Task: estimate the r2SCAN+U result for MnCa4O5 (space group I4/m).
Answer: density ρ 3.72 g/cc

Task: estimate the DFT-r2SCAN result for W3PbO9 (space group Amm2).
Answer: magnetic moment per atom 0.00 μB per atom